Computed values

crystal  symmetry  case  functional  remark  result
CrN2  P63/mmc  interstitial Na  r²SCAN  -  Na–host binding energy for a single guest atom -8.01 eV; intercalation voltage for one added Na atom -8.01 V; excess volume of the cell with one added Na atom over the pristine cell 15.8 Å^3; net cell magnetic moment change ΔM for one added Na atom 1 Bohr magnetons
Mg2Cd2TeSe3  C2  interstitial Na  r2SCAN+rVV10  may include the filling of a band  Na–host binding energy for a single guest atom -0.43 eV; intercalation voltage for one added Na atom -0.43 V
CdMg4Te5  #156  Na at an interstitial site (Na_i)  r2SCAN+rVV10  may include the filling of a band  Na–host binding energy for a single guest atom -0.56 eV; intercalation voltage for one added Na atom -0.56 V
Ga7InSb8  #216  Na at an interstitial site (Na_i)  r2SCAN+rVV10  -  Na–host binding energy for a single guest atom -0.30 eV; intercalation voltage for one added Na atom -0.30 V; excess volume of the cell with one added Na atom over the pristine cell 29.3 Å^3; net cell magnetic moment change ΔM for one added Na atom 0.00 Bohr magnetons